Relaxed structures from a DFT study of the reaction Si3H8* → SiH3SiHSiH3* + H* on Ru/Si-terminated CsCl-type RuSi(110) precovered with 7.2 Cl per nm²

They can include metastable forms and reference structures, such as a clean host or a free molecule. Learned potentials proposed many of the starting structures, and made any amorphous part.

A slab (Cl7Ru32Si32), relaxed in rev-vdW-DF2 with the first 32 atoms held:
71
Lattice="10.1525 0 0 -3.3842 9.5719 0 0 0 25" pbc="T T F"
Ru 0.846 1.196 6
Si 3.384 1.196 6
Ru 5.922 1.196 6
Si 8.46 1.196 6
Si 0 3.59 6
Ru 2.538 3.59 6
Si 5.076 3.59 6
Ru 7.614 3.59 6
Ru -0.846 5.982 6
Si 1.692 5.982 6
Ru 4.23 5.982 6
Si 6.768 5.982 6
Si -1.692 8.375 6
Ru 0.846 8.375 6
Si 3.384 8.375 6
Ru 5.922 8.375 6
Si 0 0 8.072
Ru 2.538 0 8.072
Si 5.076 0 8.072
Ru 7.614 0 8.072
Ru -0.846 2.393 8.072
Si 1.692 2.393 8.072
Ru 4.23 2.393 8.072
Si 6.768 2.393 8.072
Si -1.692 4.786 8.072
Ru 0.846 4.786 8.072
Si 3.384 4.786 8.072
Ru 5.922 4.786 8.072
Ru -2.538 7.179 8.072
Si 0 7.179 8.072
Ru 2.538 7.179 8.072
Si 5.076 7.179 8.072
Ru 7.614 3.597 10.033
Ru 0.83 1.195 10.082
Ru 5.918 1.157 10.077
Si -0.024 3.589 10.129
Ru 2.567 3.588 10.08
Ru -0.863 6.002 10.053
Ru 4.218 5.998 10.07
Si 6.762 6 10.149
Ru 0.829 8.372 10.118
Ru 5.891 8.402 10.095
Si 3.406 1.199 10.204
Si 5.107 3.564 10.205
Si 1.697 6.001 10.178
Si -1.696 8.382 10.197
Si 3.38 8.368 10.224
Si 8.425 1.212 10.251
Ru -0.829 2.427 12.129
Si 1.72 2.383 12.077
Ru 0.841 4.736 12.056
Ru 5.981 4.796 12.093
Ru -2.524 7.144 12.119
Si 5.101 0.059 12.195
Ru 4.311 2.412 12.174
Si 8.459 4.784 12.198
Ru 2.558 7.101 12.169
Ru -0.848 9.557 12.152
Si 5.034 7.161 12.281
Ru 4.231 9.552 12.257
Si 0.026 0.05 12.397
Si 3.388 4.79 12.375
Si 0.012 7.194 12.401
Si 6.775 2.424 12.867
Cl -0.498 4.146 14.202
Cl 6.135 6.467 14.206
Cl 3.535 3.659 14.336
Cl 1.218 0.122 14.365
Cl 1.222 7.258 14.357
Cl 4.287 9.259 14.601
Cl 6.74 2.771 14.935
